Computed values

Nb₂W₂As₃P₅ (Cm, No. 8), uniaxial strain ε = +2% along [010] / DFT-PBEsol / strain energy per atom: 4.382 meV/atom / uniaxial stress (+ tensile, − compressive): 4.164 GPa
ZrWMo₂S₈ (Pmm2, No. 25), uniaxial strain ε = +2% along [100] / optB88-vdW / strain energy per atom: 4.045 meV/atom / uniaxial stress (+ tensile, − compressive): 3.183 GPa
Ba₂ZrSnO₆ (P4/mmm, No. 123), (001) biaxial strain, ε = +2.4% / rigid-ion Morse (force field) / strain energy per atom: 17.08 meV/atom / average of the two in-plane principal stresses (tension taken as positive): 7.476 GPa
L10 NiCu (P4/mmm, No. 123), (100) biaxial strain, ε = +1.5% / PET-OMAD-S (machine-learned potential) / strain energy per atom: 4.867 meV/atom / average of the two in-plane principal stresses (tension taken as positive): 4.759 GPa
HfNbTi2O8 (Pm), +3.6% shear strain between [100] and [010] / MACE-MPA-0 (machine-learned potential) / strain energy per atom: 2.707 meV/atom / shear stress: 2.680 GPa
SnSi₄C₅ (I4̄m2, No. 119), (100) biaxial strain, ε = -1.5% / DFT-PBE / strain energy per atom: 8.062 meV/atom / average of the two in-plane principal stresses (tension taken as positive): -7.521 GPa
molybdenum diselenide, two-dimensional (2D) nanosheet, in-plane ε_xx = ε_yy = +2% / Stillinger-Weber (force field) / strain energy per atom: 10.21 meV/atom / average in-plane stress (tensile positive): 2.475 N/m
MgZnO2 (R3m), +1.5% biaxial strain in the (0001) plane, other dimensions held / WC / strain energy per atom: 5.008 meV/atom / average of the two in-plane principal stresses (tension taken as positive): 4.229 GPa
BaSrZrSnO₆ (F4̄3m, No. 216), +2% biaxial strain in (001), no Poisson relaxation / rigid-ion Morse (force field) / strain energy per atom: 13.32 meV/atom / average of the two in-plane principal stresses (tension taken as positive): 7.103 GPa
Ag6Cu6Sn3Sb (Pmm2), -1.5% biaxial strain in the (001) plane / MACE-MPA-0 (machine-learned potential) / strain energy per atom: 1.893 meV/atom / average of the two in-plane principal stresses (tension taken as positive): -1.163 GPa
bismuth indate (Pnma, No. 62), (001) biaxial strain, ε = +2% / PET-OMAD-S+D3(BJ) (machine-learned potential) / strain energy per atom: 7.167 meV/atom / average of the two in-plane principal stresses (tension taken as positive): 4.164 GPa
calcium chloride (Fm3̄m, No. 225), (001) biaxial strain, ε = +2% / SevenNet-l3i5+D3(BJ) (machine-learned potential) / strain energy per atom: 6.320 meV/atom / average of the two in-plane principal stresses (tension taken as positive): 1.982 GPa
Nb₅MoN₆ (P6̄m2, No. 187), (0001) biaxial strain, ε = +0.8% / MACE-MPA-0 (machine-learned potential) / strain energy per atom: 3.240 meV/atom / average of the two in-plane principal stresses (tension taken as positive): 5.962 GPa
platinum diselenide, two-dimensional (2D) nanosheet, ΔL/L_0 = +1% along the in-plane direction orthogonal to a shortest lattice vector, other dimensions clamped / DFT-PBEsol / strain energy per atom: 0.842 meV/atom / uniaxial stress (tension positive): 0.785 N/m
hexagonal diamond silicon (P6₃/mmc, No. 194), (0001) biaxial strain, ε = -0.75% / revPBE / strain energy per atom: 1.616 meV/atom / average of the two in-plane principal stresses (tension taken as positive): -1.657 GPa
Ge₃SiO₈ (P2/m, No. 10), uniaxial strain ε = -1.6% along [001] / rigid-ion Morse (force field) / strain energy per atom: 2.555 meV/atom / uniaxial stress (+ tensile, − compressive): -5.663 GPa